First-principles data

removal of one neutral chlorine atom from Si2H5Cl⁺ in vacuum to leave Si2H5⁺, parent molecule: chlorodisilane by ωB97M-V//ωB97X-D3(BJ) (remark: not checked against measurements) -> ΔE of dissociation at 0 K 2.53 eV
reaction Ru(chd)* → Ru* + chd* on Ru(10-15), chd: 1,3-cyclohexadiene by harmonic transition-state theory on optB88-vdW//rev-vdW-DF2 (remark: the same calculation in rev-vdW-DF2 missed its lab check on barriers) -> 200 °C forward rate constant, log10(k/s⁻¹) 7.5, 300 °C forward rate constant, log10(k/s⁻¹) 8.5, 400 °C forward rate constant, log10(k/s⁻¹) 9.2, common logarithm of the rate constant of the back reaction in s⁻¹ per site, at 300 °C and unit coverages 7.9
Ge-doped tetragonal ZrO2 (P42/nmc) with 6.25% of the cation sites substituted, lattice-matched to the polar phase's (001) plane under -2% biaxial strain, own minimum-energy orientation, cation disorder from a single Zr30Ge2O64 SQS by r²SCAN (remark: not checked against measurements) -> theoretical band gap (counting any defect levels) 4.70 eV
amorphous oxide of In and Zn in the atomic ratio 1:5, O atom (bonded to 1 In and 3 Zn; 3.47 Å from the defect) at interstitial H (charge -1; as a hydroxyl; nearest metals Zn at 2.3 Å, Zn at 2.3 Å, Zn at 2.6 Å, Zn at 2.7 Å and Zn at 2.9 Å) by r²SCAN (remark: such values missed their lab check; a learned potential made the glass; it may ionize in a larger cell; metals trap two of the electrons, and in HSE06 such forms are almost never as stable as charge +1) -> ¹⁷O quadrupolar coupling constant C_Q 3.09 MHz, electric field gradient asymmetry parameter 0.77
C replacing one S atom in an isolated Janus WSSe monolayer of 2H type by dielectric-dependent range-separated hybrid r2SCAN (remark: a charge is only barely stable; such values missed their lab check) -> ε(0/+) − E_v 0.07 eV, E_c − ε(0/+) 2.69 eV, CTL (+1/0) w.r.t. vacuum -6.04 eV
cleavage of surface-bound HI into adsorbed H and I atoms on the Al-terminated (110) facet of γ-TiAl by harmonic transition-state theory on RPBE//rev-vdW-DF2 (remark: the path may rise further; only an estimate, as no saddle converged) -> 200 °C forward rate constant, log10(k/s⁻¹) 13.0, 300 °C forward rate constant, log10(k/s⁻¹) 13.1, 400 °C forward rate constant, log10(k/s⁻¹) 13.1, common logarithm of the rate constant of the back reaction in s⁻¹ per site, at 300 °C and unit coverages 0.3, log10 of the reaction probability per gas-surface collision at 300 °C -1.9
gas-phase dissociative electron attachment e⁻ + AlCl2(NHtBu) → AlCl(NHtBu) + Cl⁻ by r2SCAN-D4//ωB97X-D3(BJ) (remark: not checked against measurements) -> thermochemical threshold E_th(0 K) 1.39 eV
anatase TiO2 (space group I41/amd), Sn on Ti's site, charge +1, spin 1/2, about C2v symmetry, nucleus: O with 3 Ti at 1.92 to 1.99 Å, 2.71 Å from the atom with the most spin, mean of 4 alike by DD-PBE0 on HSE06 geometries -> ¹⁷O isotropic hyperfine coupling constant -8.35 MHz, A_dip(¹⁷O) (A∥ = A_iso + 2A_dip) -8.34 MHz, Voronoi spin population of the atom 0.049 electrons
aqueous cleavage of the Si-O bond of Si(OH)3-OCH3 (a cluster model of deposited SiO2) by F⁻, with 3 extra explicit water molecules and 1 M etchant, via an associative route by PBE0-D3(BJ)/SMD//B3LYP-D4 (remark: this method missed its lab check) -> Gibbs free energy barrier at 25 °C (largest rise from the reactants or any preceding minimum) 68.5 kJ/mol, log10 k (Eyring, per bond, k in s⁻¹, 25 °C, 1 M etchant) 0.8
β-trisilicon tetranitride (space group P6_3/m, No. 176), P(Si)-H(i), charge -1, spin 1/2, about C1 symmetry, nucleus: N with 2 Si at 1.74 Å and 1 P at 1.76 Å, 1.76 Å from the atom with the most spin by HSE06 (remark: this charge is never the stable one) -> ¹⁴N isotropic hyperfine coupling constant 0.97 MHz, ¹⁴N dipolar HFCC A_dip (A∥ = A_iso + 2A_dip) 2.64 MHz, ¹⁴N quadrupole coupling constant e²qQ/h -2.85 MHz, asymmetry parameter η 0.55, Voronoi spin population of the atom 0.057 electrons, s contribution to the site's PAW-sphere spin magnetisation 0.001 electrons
amorphous InGaZnO4 of low density (4.75 g/cm³), Ga atom (bonded to 5 O; to 4 O without the defect; 3.71 Å from the defect) at an O vacancy holding one H (charge +1; as H on metal; the missing O was bonded to 2 Ga and 1 Zn; nearest metals Zn at 2.0 Å, Ga at 2.5 Å, Ga at 3.3 Å, In at 3.6 Å and In at 3.7 Å) by HSE06 on r2SCAN geometries (remark: such values missed their lab check; a learned potential made the glass; includes a lasting rearrangement of the glass; the sign means little, as η is near 1) -> quadrupole interaction constant C_Q of the ⁷¹Ga nucleus -21.6 MHz
the gas-phase dissociation SnCl(OH)2 → Sn(OH)2 + Cl by CCSD(T)//ωB97X-D3(BJ) (remark: not checked against measurements) -> bond cleavage energy at 0 K 1.74 eV
clean Co(0001), surface Co atom (bonded to H and 9 Co; level with the adsorbate-free surface's top heavy atom; one of 2 alike) beside reacted BuSH (split into C4H9S (on Co) and H (on Co)), areal coverage of 1.19 per square nanometer by r2SCAN ΔSCF on r2SCAN+rVV10 geometries (remark: its lab check passed, but had no case like this; its calibration, in a metal, may not carry over; other products may be lower; about the mean of a spin-split line) -> Co 2p3/2 core-level binding energy (CLBE, Fermi-level reference, aligned to one measured peak) 778.35 eV
magnesium monoxide (space group Fm-3m, No. 225), Va(O)-Va(O), charge +1, spin 1/2, about D2h symmetry, nucleus: O with 6 Mg at 2.09 to 2.12 Å, 3.7 Å from the atom with the most spin, mean of 4 alike by DD-PBE0 on HSE06 geometries -> ¹⁷O isotropic hyperfine coupling constant 8.99 MHz, A_dip(¹⁷O) (A∥ = A_iso + 2A_dip) -1.90 MHz, ¹⁷O quadrupole coupling constant 0.14 MHz, Voronoi spin population of the atom 0.002 electrons
hafnium zirconate (space group P-1, No. 2), Y(Zr) center, ordered alloy, at the chemical-potential limit that minimizes the defect formation energy, μ_Y = -8.3 eV and μ_Zr = -9.04 eV referenced to the elements by r2SCAN with HSE06 band edges + a polaron self-interaction correction (remark: not checked against measurements) -> energy of formation for net charge 0 with the electron chemical potential at the VBM 1.97 eV
HI adsorbed on bare Rh(111), coverage 1.01 per nm², reacted: split into I (on Rh) and H (on Rh), 1 I-H bond opened by r2SCAN+rVV10 (remark: this method missed its lab check; other products may be lower) -> adsorption energy of the reacted state relative to the gas-phase molecule (negative if exothermic) -3.09 eV
MoO3 on Mo(321) by detailed balance with unit sticking on rev-vdW-DF2 (remark: this method missed its lab check on binding energies) -> base-10 logarithm of the desorption rate constant in s⁻¹ at 200 °C -59.8, base-10 logarithm of the desorption rate constant in s⁻¹ at 300 °C -46.2, base-10 logarithm of the desorption rate constant in s⁻¹ at 400 °C -36.7
3C-SiC (F-43m) with Al on 6.25% of the C sites (3.0×10²¹ cm⁻³), periodic array of neutral dopants, at the undoped r2SCAN lattice, no spin-orbit coupling by LAK on r2SCAN geometries (remark: not checked against measurements; its carriers are neither clearly free nor bound; the valence band edge is ill-defined) -> theoretical mean energy of the second-lowest majority-spin impurity band in the gap (above the valence band edge) 1.09 eV, theoretical bottom of the second-lowest majority-spin impurity band in the gap (above the valence band edge) 0.74 eV, theoretical top of the second-lowest majority-spin impurity band in the gap (above the valence band edge) 1.43 eV, filling of the second-lowest majority-spin impurity band in the gap 99 %, share on Al of the second-lowest majority-spin impurity band in the gap 20 %, site-projected weight on the neighbors of Al (second in-gap impurity band from the bottom, majority spin) 30 %
gas-phase reaction SiH2Br2 + NH3 → SiH2Br(NH2) + HBr by ωB97M(2)//PBE0-D3(BJ) (remark: not checked against measurements; the barrier from the reactants' complex may be much higher) -> ΔH^‡ at 298 K for one step, referenced to isolated reactants 24.4 kJ/mol
clean W(110), tricarbonyl(trimethylenemethane)ruthenium adsorbed on a full inhibitor layer of acetylacetone (enol) (bound by Hacac → C5H7O2* + ½ H2; 2.7 per nm²), at a gas pressure of 10 Pa, in a 1.48 nm² simulation cell by transition-state theory on r2SCAN+rVV10 (remark: not checked against measurements; with estimated vibrations) -> log10(equilibrium coverage) of the molecularly adsorbed species at 250 °C, as a fraction of sites and with reactions neglected -9.7
Cu2O(100) with 5.6 bridging OH/nm² (model of native copper oxide), reaction C4H9S* + H2O → BuSH + OH* at a full inhibitor layer of butanethiol (bound by BuSH + OH* → C4H9S* + H2O; 5.6 per nm²), at a gas pressure of 10 Pa, in a 1.43 nm² simulation cell by transition-state theory on ωB97M-V//r2SCAN+rVV10 (remark: r2SCAN+rVV10 missed its lab check on layers' densities and losses) -> log10 of the net rate per site in s⁻¹ at 150 °C, for this reaction in the absence of competing ones -25.7, log10 of the net rate per site in s⁻¹ at 250 °C, for this reaction in the absence of competing ones -20.6, log10 of the net rate per site in s⁻¹ at 350 °C, for this reaction in the absence of competing ones -17.1, log10 of the net rate per site in s⁻¹ at 450 °C, for this reaction in the absence of competing ones -14.5
(OH + H)/Si(100)-(2×1) (one pair per dimer, all OH on one side of the row, then OH → Cl at 1.7 nm⁻²), recoil ejection of Cl from the surface, Cl atom 0.10 Å below the topmost atom, with 1 Cl-Si bond to the surface, 5.115 eV recoil along the outward surface normal, 1.18 nm² cell, 0 K, single trajectory by r2SCAN molecular dynamics -> magnetization integrated over the atomic spheres of the Cl at 10.3 fs 0.00 μ_B, magnetization integrated over the atomic spheres of the Cl at 22.3 fs 0.00 μ_B, magnetization integrated over the atomic spheres of the Cl at 34.3 fs 0.00 μ_B, magnetization integrated over the atomic spheres of the Cl at 50.8 fs 0.00 μ_B, magnetization integrated over the atomic spheres of the Cl at 70.3 fs 0.37 μ_B
baddeleyite-type hafnium(IV) oxide, Ni(Hf) center, charge 0, spin 1, about C1 symmetry, nucleus: Ni with 6 O at 1.86 to 2.18 Å, part of the defect and with the most spin by PBEsol on HSE06 geometries (remark: transition-metal guests' couplings missed their lab check; the ground state is unsure; not a gapped ground state in this method; the orbital term is left out, and may be large) -> axial nickel-61 hyperfine coupling constant b (convention A∥ = a + 2b) -35.2 MHz
(101) surface of α-cristobalite SiO2 with 4.9 single Si-OH groups per nm², RuO4 adsorbed, 1.63 nm² periodic slab model by HSE06-D3(BJ)//r2SCAN+rVV10 (remark: not checked against measurements) -> molecular E_ads, negative for exothermic adsorption -0.47 eV